First-principles data

DFT-r2SCAN gives V_O near an interface of the La-doped HfO<sub>2</sub>/SiO<sub>2</sub>/Si(001) stack (1.0 Å into the amorphous HfO2 from interface 2, the first interface of SiO2 with HfO2, total charge +1, reaction: H in the O vacancy → the vacancy + H on a nearby anion) (remark: one path at one site in one model; not checked against measurements) a forward barrier of 1.55 eV, a reverse barrier of 0.53 eV and a reaction energy (final less initial state) of 1.03 eV.
LC-ωPBE predicts that the •Si≡C3 defect near the SiO<sub>2</sub>/4H-SiC(1-100) interface (0.2 Å into the 4H-SiC from interface 1, total charge 0, reaction: Si• + HF → Si-F + H) (remark: one path at one site in one model; the released atom ends up bonded, not free; a higher saddle may be missing; not checked against measurements) has a forward barrier of 1.07 eV.